crystal & space group & case & functional & remark & result \\
\hline
Au2ZnSiSeTe3 & P1 & - & PET-MAD-S 1.6 (machine-learned potential) & - & cell volume per atom 29.4 Å³ per atom \\
Li9BiSb2 & Immm & +0.75% biaxial strain in the (001) plane & HSE06 & - & computed VBM–CBM gap 1.01 eV \\
LaScPtPdZn4 & Amm2 & - & LDA & doubtful: it includes the strain energy of another functional's geometry & heat of formation -0.56 eV per atom \\
monoclinic LiAlSiGeO$_{6}$ & P2 & -0.5% biaxial strain parallel to (010) & GW (G₀W₀@HSE06) & - & computed E$_{g}$^dir 8.181 eV \\
tetragonal BaAgPO$_{4}$ & I$\bar{4}$ & - & B3LYP & - & optical absorption threshold at 10 per micron 7.478 eV; reflectance at 589 nm 5.449 %; index of refraction n for 589 nm light 1.609; extinction coefficient at 589 nm 0.000; index of refraction n for 193 nm light 1.828; extinction coefficient at 193 nm 0.089 \\
orthorhombic indium aluminum antimonide In$_{7}$AlSb$_{8}$ & Amm2 & uniaxially strained by -3% along [010], zero transverse strain & PET-OMat-S (machine-learned potential) & - & strain energy E$_{s}$ 6.872 meV/atom; uniaxial tensile stress (negative in compression) -2.072 GPa \\
tetragonal samarium scandium silicide SmScSi & I4/mmm & - & r²SCAN & - & N(E) within ~0.2 eV of E$_{F}$ 1.507 states/eV per atom; spin polarisation in the vicinity of the Fermi level 85.88 %; maximum site-projected spin moment 5.380 Bohr magnetons \\
Mg2Zn4Se5Te & Cm & - & PBEsol & - & heat of formation -0.77 eV per atom \\